First-principles data

ScCd2 (Cmcm, orthorhombic); r2SCAN meta-GGA; formation energy: -0.21 eV per atom
Bi2SbTe2 (C2/m, monoclinic); r²SCAN+D4; formation energy: -0.15 eV per atom
Ga4GeC4 (P63mc, hexagonal); r2SCAN meta-GGA; formation energy: 0.48 eV per atom
Fe4Co3 (R-3m); r2SCAN meta-GGA; formation energy: -0.11 eV per atom
L10 iron palladium; r2SCAN meta-GGA; formation energy: -0.12 eV per atom
Cs5AuBi2 (R-3m, rhombohedral); r2SCAN meta-GGA; formation energy: -0.55 eV per atom
CaHfN2 (R-3m, rhombohedral); r²SCAN+rVV10; formation energy: -1.89 eV per atom
Zn3Bi4Sb2 (P-1); DFT (PBEsol); formation energy: 0.11 eV per atom
Y16C7BiS8 (P-1); HSE06 hybrid DFT; formation energy: -1.42 eV per atom
tetragonal Na2ZnSnS4; r2SCAN meta-GGA; formation energy: -1.00 eV per atom
HfW15C16 (Fmm2, orthorhombic); r2SCAN meta-GGA; formation energy: -0.15 eV per atom
Cs2Mg3SnP4 (P-3m1, trigonal); HSE06 hybrid DFT; formation energy: -0.62 eV per atom